Computed values

r2SCAN+rVV10 run on α-cristobalite SiO2(101) slab with single (Q3) silanols at a coverage of 4.9 nm⁻², O atom (in C8H12HfNO2; bonded to C and Hf; accepting an H bond from O; one of 2 alike) of the adsorbed product of the step O-Hf(C5H5)(NMe2)2* + HCOOH → O-Hf(C5H5)(NMe2)(O2CH)* + HNMe2 (earlier: HfCp(NMe2)3 binds at O-H and loses NMe2 as HNMe2), areal coverage of 0.61 per square nanometer (remark: the product may have lower forms) finished: O–C bond length = 1.26 Å, O–Hf bond length = 2.35 Å, H-to-acceptor distance in the hydrogen bond received from oxygen = 1.75 Å, z coordinate relative to the highest non-hydrogen atom of the slab without adsorbate = 1.5 Å